We ran LC-ωPBE + transition-state theory with a kT/h prefactor on a C dangling-bond center (C occupying an outermost-layer Si site, three back bonds to C) near the interface in model 4 of SiO2 on the (0001) and (000-1) faces of 4H-SiC (0.9 Å into the 4H-SiC from interface 1, the Si face, (0001), of 4H-SiC against SiO2, total charge 0, reaction: among the atoms of C• + NH3, a step that breaks Si-N and forms C-N) (remark: one path at one site in one model; a more direct path may be much lower; not checked against measurements) and found that its log10 of the forward rate per second (at 125 °C) is -2.1 and its log10 of the forward rate per second (at 400 °C) is 4.2.